Q: What does HSE06 give for a (110)-oriented GaP surface (GaP-terminated, with GaP beneath, from the bulk band edges)?
A: The ionization potential (IP) is 5.74 eV.
As measured, it has an ionisation energy of 5.98 eV (single crystal, (110) face, 1x1 surface).

Q: What does r2SCAN+rVV10 with HSE06 band edges give for Ca vacancy in Ba2CaAl2P4 [C2/m] (remark: further charges may be stable)?
A: The (+2/0) transition level above the valence band is 0.44 eV, the (+2/0) transition level below the conduction band is 0.57 eV, the (0/-2) transition level above the valence band is 0.67 eV and the (0/-2) transition level below the conduction band is 0.35 eV.

Task: estimate the r2SCAN with HSE06 band edges result for the point defect Va$_{Sr}$ in Ba$_{3}$Sr$_{4}$O$_{7}$ [Immm, orthorhombic] (site multiplicity 4, Wyckoff letter i, coordinates 0, 0, 0.43) (remark: further charges may be stable).
Answer: unpaired-spin count for q = -1 1 and unpaired-spin count for q = -2 0.00

Task: estimate the r²SCAN result for the (100) surface of kröhnkite (Na$_{2}$Cu(SO$_{4}$)$_{2}$·2H$_{2}$O) (terminated by half a layer of CuO$_{2}$, with H beneath).
Answer: γ$_{surf}$ 0.50 J/m²

Q: What does r2SCAN with HSE06 band edges give for the point defect Cl$_{O}$ in Cu$_{2}$WO$_{4}$ [P$\bar{1}$, triclinic] (site multiplicity 2, Wyckoff letter i, coordinates 0.49, 0.45, 0.66)?
A: The (+1/0) donor level above the valence band is 1.26 eV, the (+1/0) donor level below the conduction band is 1.08 eV, the (0/-1) acceptor level above the valence band is 1.88 eV and the (0/-1) acceptor level below the conduction band is 0.46 eV.

Task: estimate the r²SCAN result for a (11$\bar{1}$)-oriented Cu$_{2}$Ga$_{2}$TeS$_{3}$ surface [C2, monoclinic] (Cu-terminated, with 2 S beneath, from the bulk band edges).
Answer: CBM depth below vacuum 4.21 eV

Q: What does r2SCAN+rVV10 with HSE06 band edges give for the point defect Pb$_{i}$ in PbIBr [Pnma, orthorhombic] (growth conditions most conducive to defect formation) (remark: further charges may be stable)?
A: The formation energy ΔE$_{f}$ with the Fermi level at the center of the bandgap is 0.85 eV.

Task: estimate the r2SCAN+rVV10 with HSE06 band edges result for Li on Be's site in Cd3BeSe4 [P-43m] (in the growth that favours it most) (remark: further charges may be stable).
Answer: energy of formation for net charge +1 with the electron chemical potential at the VBM 1.18 eV and energy of formation for net charge -1 with the electron chemical potential at the VBM 1.08 eV

Q: What does r2SCAN with HSE06 band edges give for Al vacancy in GaAlP2 [R3m]?
A: The zero-phonon line for electron capture in charge state +3 is 1.37 eV, the lattice reorganization energy λ (e⁻ capture, initial q = +3) is 0.21 eV, the mean phonon energy E$_{ph}$ for capture of an electron by the +3 charge state is 17 meV, the HR factor S, lower limit (e⁻ capture, charge state +3) is 12.5, the classical CC-diagram barrier to nonradiative electron trapping by a defect of charge +3 is 1.61 eV and the peak emission energy E$_{em}$ for electron capture at charge +3 (if radiative) is 1.16 eV.

Q: What does r²SCAN give for the F$_{N}$–Fe$_{Ga}$ complex in GaN?
A: The (+2/+1) double donor level above the valence band is 0.75 eV.

Q: What does r²SCAN give for a (100)-oriented HfAu$_{4}$Zn surface [C2/m, monoclinic] (Au-terminated, with Au and HfZn beneath)?
A: The scalar surface stress ½ Tr f (positive if tensile) is 2.3 N/m.

Task: estimate the r²SCAN result for a random alloy of HfRh0.233Co0.767 [Pm-3m].
Answer: E$_{form}$ -0.52 eV per atom